First-principles data

formula, symmetry, case, functional, remark, result, experimental value
monoclinic HfSnSe4, P2/m, -, r²SCAN+D3(BJ), -, electronic density of states near the Fermi level (within about 0.2 eV) 0.158 states/eV per atom, -
monoclinic Ga2AsP(010) slab, Cm, 17.6 Å slab, PBEsol, -, average nearest-neighbour interatomic distance 2.364 Å; distance between the top and bottom atomic planes of the slab 16.22 Å; shortest interatomic contact 2.296 Å, -
Mo2Cr, I4/mmm, "(110) surface, 10.9 Å film", r²SCAN, doubtful, electronic density of states near the Fermi level (within about 0.2 eV) 0.778 states/eV per atom, -
L12 Cu3Ag, -, -, r²SCAN+D3(BJ)-ATM, -, electronic density of states near the Fermi level (within about 0.4 eV) 0.296 states/eV per atom; ΔH_mix from the Fm-3m end members Ag and Cu 113.2 meV atom⁻¹, -
orthorhombic MnFe3B2(110) slab, Fmm2, 3.5 Å slab, LDA, -, total magnetic moment per atom 1.2 μB/atom, -
rhombohedral Bi2Te3, R-3m, "free-standing 2D crystal, number of layers: 3", PBE+D3, -, cleavage energy 0.4 J/m^2, -
orthorhombic TiTaAl2, Amm2, "neutral Al vacancy (V_Al) (next to 4 Al, 6 Ta and 2 Ti), 24-atom host supercell, chemical potentials taken from the elemental phases", PBEsol, -, defect formation enthalpy ΔH_f 3.0 eV, -
rhombohedral GeSb2S2Te2, R3m, -, LDA, without LO-TO splitting, top zone-centre optical mode 244 1/cm, -
tetragonal HfBiZn(110) slab, P4/mmm, 9.1 Å slab, r²SCAN, doubtful: it includes the strain energy of another functional's geometry, surface energy γ 0.4 J/m^2, -
monoclinic SiGe, Pm, -, PBE, -, lattice parameter along the a axis 6.859 Å; length of lattice vector b 3.959 Å; unit-cell edge length c 13.00 Å; mass per unit volume 3.791 g/cm^3; average nearest-neighbour interatomic distance 2.408 Å; lattice angle β of the conventional cell 90.00 degrees, -
rhombohedral Sb2Se3, R-3m, "sheet, 3 layers", HSE06, -, EA 4.9 eV, Sb2Se3 (Pnma): electron affinity 4.15 eV
monoclinic ScGa3O6, Cm, "neutral Ga vacancy (V_Ga) (site 1 of 3), 30-atom simulation cell", LDA, -, net magnetic moment of the simulation cell (spin only) 2.999 Bohr magnetons; maximum local spin moment 0.548 Bohr magnetons, -
trigonal Zn3SeTe2, P3m1, "neutral Te-on-Se antisite defect (Te_Se) (site 2 of 2), 36-atom simulation cell", HSE06@PBE, -, calculated max. energy gap near E_F 1.583 eV; calculated energy gap between occupied and unoccupied states 1.583 eV, -
orthorhombic GeAsSe, Pnna, "free-standing 2D crystal, number of layers: 2", PBE+D3(BJ), -, calculated minimum direct energy gap 1.727 eV, -
diamond cubic Si, Fd-3m, "(111) surface, 6.3 Å film, hydrogen-capped", HSE06@PBE, -, EA 3.2 eV, -
monoclinic InAlPAs(010) slab, Cc, 12.2 Å slab, HSE06@PBE, -, EA 3.8 eV, -
CuAl2S4, R3m, "sheet, 1 layer", PBE+D3(BJ), -, cleavage energy 0.8 J/m^2, -
CdZnO2, P3m1, "neutral Cd vacancy (site 2 of 3), 36-atom cell, from the pure elements", PET-OMat-S (machine-learned potential), -, defect formation enthalpy ΔH_f 4.4 eV, -
orthorhombic B3NP2, Imm2, "neutral B-on-P antisite defect (B_P), 30-atom host supercell, chemical potentials taken from the elemental phases", LAK, doubtful: it includes the strain energy of another functional's geometry, defect formation enthalpy ΔH_f 2.5 eV, -
CsCl-type CsBr, -, -, PET-OMAD-S (machine-learned potential), -, aggregate compressional wave velocity V_P 2.434 km/s; transverse wave speed c_T in a polycrystalline solid 1.398 km/s; Debye temperature (elastic) 137.4 K, "longitudinal speed of sound 2.464 km/s (CsCl structure, polycrystal, derived from elastic constants and density, VRH average), transverse speed of sound 1.413 km/s (CsCl type, single crystal, 286 K, Hill average of single-crystal constants, ultrasonic pulse), Debye temperature 136 K (from elastic constants)"
2H-GaAs(11-20) slab, -, 4.1 Å slab, PBE, -, EA 3.7 eV, GaAs (F-43m): electron affinity 4.05 eV
rhombohedral AlCu(10-10) slab, R-3m, 4.8 Å slab, PBE, -, average nearest-neighbour interatomic distance 2.494 Å; distance between the top and bottom atomic planes of the slab 4.099 Å; shortest interatomic contact 2.486 Å, -
tetragonal Sn3N4, I4_1/amd, -, B3LYP, -, calculated max. energy gap near E_F 2.053 eV; calculated energy gap between occupied and unoccupied states 2.053 eV, "Sn3N4 (γ, spinel, Fd-3m): band gap 1.6 eV (direct, approximate)"
SnGe9, Cm, "neutral Ge vacancy (site 8 of 9), 30-atom cell", LDA, -, electronic density of states near the Fermi level (within about 0.4 eV) 0.208 states/eV per atom, -